When iron boride (FeB) (Cmcm) (+4.5% shear, axes [100] and [001]) is calculated with r2SCAN+rVV10, the total magnetic moment per atom is 1.0 μ_B/atom. In experiments on unstrained FeB (Pnma), the saturation moment per atom is 0.56 μB (extrapolated to 0 K).
When tin mercury sulfide (SnHgS$_2$) (P$\bar{3}$m1) is calculated with r²SCAN, the electron band mass is 0.33 m₀.
When RuLaSrBaO$_6$ (R3) (+1.5% strain applied along the [11$\bar{2}$0] axis) is calculated with HSE (remark: not the ground state), the theoretical energy gap is 2.3 eV.
When zirconium tin oxide (Zr$_3$SnO$_8$) (P$\bar{4}$3m) is calculated with HSE, the cell volume per atom is 11 Å³ per atom.
We ran HSE on K2Cd2OSe2 (C2/m) (+1.5% biaxial strain in the (010) plane) and found that its a is 13.36 Å, its unit cell dimension b is 4.207 Å, its length of lattice vector c is 7.727 Å, its crystal density is 4.276 g/cm³, its average nearest-neighbor distance is 2.498 Å and its smallest first-neighbour distance of oxygen is 2.121 Å.
When BaIrRhP2 (I-4m2) is calculated with LAK, the density of electronic states g(E) within roughly 0.2 eV on either side of the Fermi level is 0.550 states/eV per atom.
When the W-Ta-Mo compound W$_3$Ta$_4$Mo$_5$ (Imm2) is calculated with HISS, the density of electronic states g(E) within roughly 0.4 eV on either side of the Fermi level is 0.421 states/eV per atom.
When bulk Janus 3R-MoSSe is calculated with PBEsol on HSE06 bands+SOC, the hole drift mobility μ$_p$ (⊥ c, T = 300 K) is 254.4 cm2/V·s, the hole mobility μ$_h$ along [001] at 300 K is 109.8 cm2/V·s, the ⟨μ$_h$⟩ in the strained plane (300 K) is 254.4 cm2/V·s and the component of the hole mobility tensor normal to the strained plane at 300 K is 109.8 cm2/V·s.